Simulation summary

We ran r2SCAN+rVV10 on the reaction O-H* + Hf(MeCp)2Me2 → O-Hf(MeCp)Me2* + MeCpH (Hf(MeCp)2Me2 = dimethylbis(methylcyclopentadienyl)hafnium) on methylated amorphous SiO2 (a model of SiOCH), with 2.8 Si-CH3 and 1.4 OH per nm² (1.45 nm² cell) (remark: one patch of a glass that a learned potential made; the slab may have a lower form) and found that its Bader partial charge on the reacting O atom in the transition-state structure is -1.50 e, its Bader partial charge on the reacting H atom in the transition-state structure is 0.45 e and its Bader partial charge on the reacting Hf atom in the transition-state structure is 2.30 e.